Calculated properties

Task: estimate the result of a mean-field microkinetic model on rev-vdW-DF2 (worse than guessing on published processes) for NiAl growth on the Al-terminated NiAl(100) surface by thermal ALD with sequential pulses of Ni(iPr-MeAMD)2 and then Al(C2H5)3 (doses: 10 Pa for 2 s then 100 Pa for 10 s, with 5 s purges, iPr-amd: N,N'-diisopropylacetamidinate) (remark: this model missed its lab check; the model has no sink for the precursor's carbon, so any that stays limits growth; the cycles deposit an excess of the co-reactant's metal, with solid AlN favoured; the co-reactant alone keeps depositing its own metal; not yet steady).
Answer: net Al deposition per ALD cycle at 200 °C 2.0 atoms/nm², net Ni deposition per ALD cycle at 200 °C 0.00 atoms/nm², net Al deposition per ALD cycle at 300 °C 35 atoms/nm² and net Ni deposition per ALD cycle at 300 °C 0.00 atoms/nm²

Task: estimate the r²SCAN on r²SCAN+rVV10 geometries result for an O atom (bonded to H and C, and to Ga of the surface; donating an H bond to N) of intact adsorbed iPrOH on clean GaN(10-10) surface (coverage 1.01 per nm²) (remark: at best metastable, as a reacted form is lower).
Answer: O Bader charge (ground state) -1.22 e, Bader charge on core-ionised O, counting the hole's positive charge -0.74 e and change in adsorbate Bader electron population from the ground state to the core-hole state (overestimates electron transfer) 0.27

Task: estimate the PBEsol on HSE06 geometries result for a Si dangling bond (backed by two Si and one O) with added F (charge 0; 0.1 Å into the amorphous SiO2 from the Si/SiO2 interface at the channel's upper face; nearest its centre are F at 0.8 Å, Si at 0.8 Å and O at 2.0 Å) in a stack of HfO2/SiO2 on Si(001), model 2 (remark: atoms' shifts narrowly missed their lab check; one small model of the interface).
Answer: initial-state Si 2p BE with the defect minus that without it, for one atom 3.9 Å from the defect center 0.03 eV, initial-state O 1s BE with the defect minus that without it, for one atom 4.0 Å from the defect center 0.01 eV, mean defect-induced chemical shift of the oxygen 1s binding energy (initial state, 2 atoms at 4.1 Å from the defect centre) 0.01 eV, mean defect-induced chemical shift of the silicon 2p binding energy (initial state, 2 atoms at 4.1 Å from the defect centre) 0.01 eV, initial-state O 1s BE with the defect minus that without it, for one atom 4.2 Å from the defect center 0.01 eV and initial-state Si 2p BE with the defect minus that without it, for one atom 4.3 Å from the defect center 0.02 eV

Task: estimate the ωB97M-V//r²SCAN+rVV10 result for the ligand transfer F* + MoO2Cl2 → Cl* + MoO2FCl, which hands Cl to a top La atom (originally bonded to 9 F) on (0001) surface of LaF3 (1.33 nm² cell) (remark: not checked against measurements).
Answer: most strongly bound state energy found, relative to the isolated reactants -1.62 eV

Task: estimate the r²SCAN with half a core hole result for an O atom (neighbours In at 2.08 Å (which has 5 O), In at 2.15 Å (5 O), In at 2.15 Å (5 O), In at 2.42 Å (6 O)) in amorphous In-Ga-O with In:Ga = 2:1 (defect-free, quenched sample 1, 1 eV broadening, energy scale calibrated to ZnO's measured peak) (remark: not checked against measurements; a learned potential made the glass).
Answer: peak absorption cross section at the oxygen K edge (1st peak out of 2) 1.37 Mb and maximum cross-section σ_max of O K-edge absorption peak 2 of 2 0.87 Mb

Task: estimate the RPBE result for volume diffusion of oxygen in molybdenum (remark: the same calculation in r2SCAN missed its lab check).
Answer: relative energy of substitutional O, referenced to the most stable O state there 0.25 eV

Q: What does rev-vdW-DF2 give for an ordered monolayer of the alcohol C18H38O (R-OH → RO* + H*, R = octadecyl, H* on a surface anion) on clean rutile GeO2(110) (2.8 molecules per nm², 1 per cell) (remark: this kind of calculation missed its lab check; sensitive to the slab's thickness; such changes were mostly too negative)?
A: The vacuum level shift ΔE_vac on coating, excluding band bending is -1.46 eV.

Q: What does transition-state theory on RPBE with PBEsol's prefactor give for Fe/Rh(100), single adatom at a close-packed step (remark: the same calculation in r2SCAN+rVV10 missed its lab check on barriers)?
A: The hop-over (roll-over) step-descent rate per path at 25 °C is 6.3e-07 s⁻¹, the hop-over (roll-over) step-descent rate per path at 100 °C is 0.0037 s⁻¹, the hop-over (roll-over) step-descent rate per path at 250 °C is 75 s⁻¹ and the hop-over (roll-over) step-descent rate per path at 400 °C is 18000 s⁻¹.

Task: estimate the r²SCAN on HSE06 geometries result for Nb at the Ga position (Nb_{Ga}) in β-gallium oxide (C2/m, #12) (charge +1, spin 1/2, on the Ga site with 6 O at a mean 2.00 Å, about Cs symmetry, nucleus: Ga with 4 O at 1.82 to 1.88 Å, 3.49 Å from the atom with the most spin, mean of 2 alike) (remark: rough, as it's sensitive to the k-mesh; the isotropic part lacks core polarization; in a test radical the isotropic part was over 25% off the all-electron value).
Answer: isotropic hyperfine parameter a(⁶⁹Ga) 13.9 MHz and dipolar hyperfine coupling T(⁶⁹Ga) (A∥ = A_iso + 2T) 0.66 MHz

Q: What does ωB97M-V/SMD//B3LYP-D4 give for the H3O⁺-promoted hydrolysis of the Si–N bond of the Si3N4 model cluster Si(NH2)3-NH2 in water (4 further explicit waters, etchant at 1 mol/L, associative path) (remark: this method missed its lab check)?
A: The G(reactant complex) − G(separated reactants) at 25 °C is -29.0 kJ mol⁻¹, the free energy of the Si–O bond-forming transition state TS1 relative to the isolated reactants at 25 °C is -9.6 kJ mol⁻¹, the ΔG of the second intermediate vs. separated reactants (adduct, 25 °C) is -13.6 kJ mol⁻¹, the Gibbs free energy of the third intermediate (adduct) relative to the separated reactants at 25 °C is -94.1 kJ mol⁻¹, the Gibbs free energy of the fourth intermediate (adduct) relative to the separated reactants at 25 °C is -94.8 kJ mol⁻¹ and the fourth transition-state free energy with respect to infinitely separated reactants (silicon–nitrogen bond cleavage, 25 °C) is -56.9 kJ mol⁻¹.

Task: estimate the G0W0@ωB97X-D3(BJ)//ωB97X-D3(BJ) result for gaseous Ru(allyl)(cod) (name: (allyl)(1,5-cyclooctadiene)ruthenium) (remark: not checked against measurements).
Answer: BE of occupied level 19 (levels counted from the highest, degeneracies grouped) 15.2 eV, BE of occupied level 20 (levels counted from the highest, degeneracies grouped) 15.8 eV, BE of occupied level 21 (levels counted from the highest, degeneracies grouped) 16.4 eV, BE of occupied level 22 (levels counted from the highest, degeneracies grouped) 17.1 eV, BE of occupied level 23 (levels counted from the highest, degeneracies grouped) 18.0 eV and BE of occupied level 24 (levels counted from the highest, degeneracies grouped) 19.3 eV

Task: estimate the RPBE on rescaled r²SCAN geometries result for a freestanding 1.7 nm thick membrane with (100) surface orientation, made of purple plague (AuAl2) (Fm-3m, #225) (11 atomic layers, both faces Al-terminated) (remark: this method missed its lab check on elements' work functions).
Answer: workfunction ϕ 4.27 eV

Task: estimate the r²SCAN+rVV10 with PBEsol's Born charges and ε∞ result for a perovskite cell of 8 BaZrO3 units with co-substitution of 1 Zr by Y and 1 O by F (lowest arrangement found, stress-free, space group Cm, pseudocubic axes a ≤ b ≤ c, single domain at 0 K and fixed strain) (remark: this method missed its lab check; the cell is polar, so this may be a frozen ferroelectric's response).
Answer: average static dielectric constant 43.5, static relative permittivity along the a axis 47.3, static relative permittivity along the b axis 41.6 and zero-frequency relative permittivity for E ∥ c 41.6

Task: estimate the HSE06-D3//r²SCAN+rVV10 result for CO2 adsorbed on fluorinated rutile SnO2(110), with 4.7 terminal F and 4.7 bridging F per nm² (coverage 0.78 per nm², intact) (remark: not checked against measurements; depends on the slab's thickness).
Answer: E_ads (negative for stable adsorption) -0.29 eV

Task: estimate the HISS result for interstitial Zr in monoclinic ZrO2 (P21/c) (net spin 0 μB at charge 0 and 1 μB at charge -1, in a metastable form at charge 0) (remark: a lower electronic state was found; such values missed their lab check).
Answer: Franck–Condon relaxation energy in charge state 0 after a vertical transition from charge state -1 0.74 eV

Q: What does HSE06 (partly with r²SCAN force constants) + T-matrix and Boltzmann transport give for Fe at the Si position (Fe_{Si}) in zinc-blende Ge0.5Si0.5 (F-43m, #216) (ordered model, charge -2, 4 unpaired electrons, no free-carrier scattering, 1e20 defects/cm³) (remark: the same calculation in r2SCAN missed its lab check on dopants that give free carriers; leaves out scattering by the defect's spin or reorientation; the real, disordered material conducts heat much less well)?
A: The κ_L reduction at 300 K is 65 % and the excess thermal resistivity at 300 K is 14 m K/kW.

Task: estimate the PW6B95-D3(BJ)//ωB97X-D3(BJ) result for the gas-phase protolysis Pt(MeCp)(CH3)3 + HBr → Pt(MeCp)(CH3)2Br + CH4 (remark: the same calculation in ωB97M-V missed its lab check on activation energies).
Answer: enthalpy of the singlet transition state for step 1 of 2 relative to the separated reactants at 298 K 82.4 kJ mol⁻¹

Task: estimate the r²SCAN result for a Zn atom (neighbours O at 1.94, 2.03 and 2.03 Å; H at 1.68 Å; nearest metal In at 2.94 Å; 1.68 Å from the defect) at an O vacancy holding one H (charge 0; as H on metal; the missing O was bonded to 2 In and 1 Zn; nearest metals Zn at 1.9 Å, In at 2.1 Å, In at 2.9 Å, In at 3.2 Å and In at 3.4 Å) in amorphous In-Zn-O with In:Zn = 1:1 (remark: not checked against measurements; a learned potential made the glass; it may ionize in a larger cell; the isotropic part lacks core polarization; this form is never the stable one in HSE06).
Answer: isotropic ⁶⁷Zn hyperfine coupling constant 17.7 MHz, principal ⁶⁷Zn hyperfine coupling constant of smallest magnitude 16.2 MHz, ⁶⁷Zn hyperfine principal value (intermediate in magnitude) 16.6 MHz and principal ⁶⁷Zn HFCC (largest in magnitude) 20.4 MHz

Task: estimate the LAK result for interstitial fluorine in a stack of a-HfO2 and a-SiO2 between (001)-oriented TiN electrodes, enriched by 1.7 O atoms per nm² (2.6 Å inside the electrode from interface 1 (with the amorphous HfO2), 8.6×10¹³ per cm²) (remark: one site in one model; not checked against measurements).
Answer: E_form (E_F = electrode Fermi level, μ referenced to molecular F2) 1.75 eV

Task: estimate the r²SCAN result for the 15 O atoms (those within 4 Å of the defect) at an O vacancy holding one H (charge -1; as H on metal; the missing O was bonded to 3 In; nearest metals In at 1.7 Å, In at 2.3 Å, In at 2.5 Å, In at 3.0 Å and In at 3.0 Å) in amorphous In-Zn-O with In:Zn = 2:1 (remark: not checked against measurements; a learned potential made the glass; the structure isn't a minimum in HSE06; it may ionize in a larger cell; metals trap two of the electrons, and in HSE06 such forms are almost never as stable as charge +1; without the cell's charged background, about 0.2 eV higher per unit of positive charge).
Answer: mean initial-state ΔE_B(O 1s) relative to the same atoms with no defect -0.13 eV

Q: What does r²SCAN give for the H–Zn complex (H_{i}–Zn_{Ga}) in CuAu-I ordered In0.5Ga0.5As (P-4m2, #115) (In and Ga in alternate (001) planes (the real alloy is mostly random), charge 0, Cs symmetry, local vibrational mode: the highest of 3, mainly a stretch of As-H)?
A: The harmonic frequency shift on replacing the defect's hydrogen with deuterium is -607.3 cm⁻¹ and the H/D wavenumber ratio in the harmonic approximation on deuteration of the defect is 1.406.

Task: estimate the r²SCAN ΔSCF on HSE06 geometries result for an O atom (bonded to 2 Si at 1.62 Å with an angle of 148°; 2.4 Å from the defect's centre; 5.5 Å into the amorphous SiO2 from the other interface) at an O vacancy (charge 0; 4.5 Å into the amorphous SiO2 from the interface) in a stack of Si0.5Ge0.5(001)/SiO2 heterostructure with the Si0.5Ge0.5 epitaxially strained to Si (remark: atoms' shifts narrowly missed their lab check; one small model of the interface; the alloy is an ordered stand-in).
Answer: O 1s CLS vs. the same atom with the defect absent -0.11 eV

Task: estimate the r²SCAN result for an excess In atom in non-crystalline La2Si2O7 (charge +1, mean over cells) (remark: a learned potential made the glass).
Answer: Bader net charge q_B of In at the initial site of the migration path 0.82 e, net spin moment at the start of migration 0.0 μ_B, d_min(In–X), X = any atom, migration initial state 2.24 Å and distortion energy of the amorphous matrix in the initial state of migration 2.00 eV

Q: What does r²SCAN+rVV10 on rev-vdW-DF2 geometries give for an ordered monolayer of the amine C18H39N (R-NH2 → RNH2*, R = octadecyl) on bare tetragonal SrTiO3(001), TiO2-ended (4.95 molecules per nm², 3 per cell) (remark: not checked against measurements)?
A: The energy change per molecule on reaction of the gas with the uncoated surface (negative if energy is released) is -2.61 eV.

Task: estimate the binary-encounter-Bethe (BEB) theory on G0W0 levels//ωB97X-D3(BJ) result for gaseous AlH(NiPr2) (name: (diisopropylamido)hydridoaluminium) (remark: not checked against measurements).
Answer: total electron-impact ionization cross section at 50 eV 23.2 Å², total electron-impact ionization cross section at 70 eV 24.1 Å², total electron-impact ionization cross section at 100 eV 23.1 Å², total electron-impact ionization cross section at 200 eV 17.9 Å², total electron-impact ionization cross section at 500 eV 10.3 Å² and total electron-impact ionization cross section at 1000 eV 6.19 Å²

Q: What does HSE06 give for Pr-doped m-ZrO2 (P21/c), 12.5 cat% Pr, with 3.12% compensating O vacancies (stress-free, one quasi-random Zr28Pr4O62 cell)?
A: The mean static dielectric constant at fixed strain is 20.1, the smallest principal static relative permittivity, strain-clamped is 17.4, the median principal value of the static relative permittivity tensor, constant strain is 20.6 and the maximum principal value of the clamped static dielectric tensor (constant strain) is 22.3.

Task: estimate the HSE06 result for an O vacancy with added NH near the interface of amorphous HfO2 on amorphous SiO2 (5.5 Å into the amorphous SiO2 from interface 1) (remark: one site in one model).
Answer: net spin magnetic moment in charge state 0 0.00 μ_B

Q: What does HSE06 on r²SCAN geometries give for a Zn atom (bonded to 4 O; 2.45 Å from the defect) at two interstitial H from a split H2 (charge 0; as one H on metal and a hydroxyl; the metals nearest to either H are Zn at 1.6 Å, Zn at 2.5 Å, In at 2.6 Å, In at 2.6 Å and In at 2.8 Å) in amorphous In-Ga-Zn oxide (In:Ga:Zn = 1:1:2) (remark: such values missed their lab check; a learned potential made the glass)?
A: The ⁶⁷Zn NMR quadrupolar coupling parameter C_Q is 27.1 MHz.

Q: What does HSE06 give for the Y–W complex (Y_{Hf}–W_{Hf}) in ordered Hf0.5Zr0.5O2 (Pc, #7) (polar orthorhombic phase, Hf and Zr in alternate (001) planes, charge -1, spin 1, about C1 symmetry, nucleus: O with 1 W at 2.04 Å, 1 Hf at 2.13 Å and 1 Zr at 2.15 Å, 2.04 Å from the atom with the most spin)?
A: The principal component of A(¹⁷O) with the smallest absolute value is 0.83 MHz, the intermediate-magnitude principal value of the ¹⁷O hyperfine tensor is -1.58 MHz, the largest-magnitude principal value of the ¹⁷O hyperfine tensor is 6.86 MHz and the core-polarization contribution to the ¹⁷O isotropic hyperfine coupling constant is 1.97 MHz.

Task: estimate the r²SCAN result for P diffusion along the Ir(111)/O-terminated α-quartz SiO2(0001) coincidence interface (matched at 13:4 surface cells, rotated by 13.9°, SiO2 strained by -0.4% and -0.4%) (remark: this method missed its lab check; an idealized interface; metastable, as the host can rebuild around the defect).
Answer: activation energy for diffusion along [-101] (including any defect formation energy) 1.63 eV, activation energy for diffusion along [1-21] (including any defect formation energy) 1.63 eV, activation energy in the easiest direction minus the bulk value -0.49 eV and minimum Q_gb plus segregation energy, relative to lattice diffusion -4.41 eV

Q: What does PBE0-D3(BJ)//ωB97X-D3(BJ) give for the product complex of the gas-phase protolysis SiF3OCH3 + CH3OH → SiF2(OCH3)2 + HF (singlet) (remark: not checked against measurements)?
A: The enthalpy change from the free reactants at 298 K is -1.1 kJ mol⁻¹.

Q: What does HSE06 on r²SCAN geometries give for Be-substituted 4H-SiC (P63mc, 6.25% of C atoms replaced, dopant density 3.0×10²¹ cm⁻³) (periodic array of neutral dopants, site beside 4 Si (quasi-cubic), at the undoped r2SCAN lattice, site symmetry 3m, no spin-orbit coupling) (remark: not checked against measurements; another form is close in energy, and other methods may prefer it; the valence band edge is ill-defined)?
A: The calculated mean energy of the third-lowest minority-spin impurity band in the gap (above the valence band edge) is 1.94 eV, the calculated bottom of the third-lowest minority-spin impurity band in the gap (above the valence band edge) is 0.94 eV, the calculated top of the third-lowest minority-spin impurity band in the gap (above the valence band edge) is 2.72 eV, the filling of the third-lowest minority-spin impurity band in the gap is 14 %, the share on Be of the third-lowest minority-spin impurity band in the gap is 30 % and the share on Be's neighbors of the third-lowest minority-spin impurity band in the gap is 35 %.